Calculated properties

Within r²SCAN ΔSCF on r²SCAN+rVV10 geometries, a Si atom (in C3H9Si; bonded to 3 C, and to Si of the surface) of reacted SiMe3F (split into C3H9Si (on Si and Ti) and F (on Ti)) on bare C54-phase TiSi2(001) (coverage 0.64 per nm²) (remark: not checked against measurements; the thin slab distorts; the surface is metastable, as it has a lower form; other products may be lower) is found to have a core-level Si 2p3/2 binding-energy shift (relative to Si bonded to F and 3 C in gaseous SiMe3F, after adding the adsorbate-free surface's work function) of -3.25 eV, an initial-state part of the Si 2p3/2 shift (relative to Si bonded to F and 3 C in gaseous SiMe3F, after adding the adsorbate-free surface's work function) of -0.31 eV and a final-state (screening) part of the Si 2p3/2 shift (relative to Si bonded to F and 3 C in gaseous SiMe3F, after adding the adsorbate-free surface's work function) of -2.94 eV.
Within r²SCAN ΔSCF on r²SCAN+rVV10 geometries, a Si atom (in Cl5Si2; bonded to 3 Cl and Si) of the adsorbed product of the step O-H* + Si2Cl6 → O-Si(SiCl3)Cl2* + HCl (SiCl3 = trichlorosilyl) on hydroxylated (001) surface of anatase TiO2 with 4.7 terminal OH groups per nm² (coverage 0.78 per nm²) (remark: not checked against measurements; the real surface's full reconstruction is left out; the product may have lower forms) is found to have a core-level Si 2p3/2 binding-energy shift (relative to Si bonded to 3 Cl and Si in gaseous Si2Cl6) of -1.10 eV, an initial-state part of the Si 2p3/2 shift (relative to Si bonded to 3 Cl and Si in gaseous Si2Cl6) of -0.16 eV and a final-state (screening) part of the Si 2p3/2 shift (relative to Si bonded to 3 Cl and Si in gaseous Si2Cl6) of -0.94 eV.
Within r²SCAN ΔSCF on r²SCAN+rVV10 geometries, a Si atom (bonded to 4 Br) of intact adsorbed SiBr4 on pristine ruthenium (0001) substrate (coverage 0.99 per nm²) (remark: not checked against measurements; at best metastable, as a reacted form is lower) is found to have a core-level Si 2p3/2 binding-energy shift (relative to Si bonded to 4 Br in gaseous SiBr4, after adding the adsorbate-free surface's work function) of -2.88 eV, an initial-state part of the Si 2p3/2 shift (relative to Si bonded to 4 Br in gaseous SiBr4, after adding the adsorbate-free surface's work function) of 0.65 eV and a final-state (screening) part of the Si 2p3/2 shift (relative to Si bonded to 4 Br in gaseous SiBr4, after adding the adsorbate-free surface's work function) of -3.53 eV.
Within HSE06 ΔSCF on r²SCAN+rVV10 geometries, a Si atom (in F3Si; bonded to 3 F, and to Ge of the surface) of reacted SiF4 (split into F3Si (on Ge) and F (on Si)) on (100)-oriented Si0.5Ge0.5 with a bare surface (tilted dimers, p(2×2) superstructure) (coverage 0.82 per nm²) (remark: not checked against measurements; one random arrangement of the alloy; other products may be lower) is found to have a core-level Si 2p3/2 binding-energy shift (relative to Si bonded to 4 F in gaseous SiF4) of -4.08 eV.